Calculations on the formation of 2 H* from surface-bound H2 on the (111) facet of Ir with PF3 already adsorbed at an areal density of 2.9 nm⁻² (surface cell area 1.03 nm²) with RPBE//rev-vdW-DF2 (remark: a stray imaginary mode, so a lower structure may lie near; the saddle is mainly another motion than the bond's breaking) yield an ETS − EIS, with the adsorbed reactant as initial state of 0.28 eV, an ETS − E(separately adsorbed products) of 0.93 eV and an apparent activation energy relative to the gas-phase reactant of 0.24 eV.
Calculations on CH3CH(CH3)OH* dissociation to CH3CH(CH2)OH* + H* on Cl/Ru(0001) with 5.9 Cl atoms/nm² (surface cell area 1.02 nm²) with r²SCAN+rVV10//rev-vdW-DF2 (remark: the same calculation in rev-vdW-DF2 missed its lab check on clean surfaces' barriers) yield an ETS − EIS, with the adsorbed reactant as initial state of 0.75 eV and a TS energy shift, covered minus clean surface, gas-referenced of 0.10 eV.
With RPBE//rev-vdW-DF2, we obtain for N2H4* dissociation to NH2NH* + H* on N(CH3)2/Mo(110) with 4.5 N(CH3)2 species/nm² (surface cell area 1.12 nm²) (remark: the layer rearranges into a higher form than its reference, and a lower one may exist; the reactant is unbound in this method, so this means little) an ETS − EIS, with the adsorbed reactant as initial state of 0.95 eV.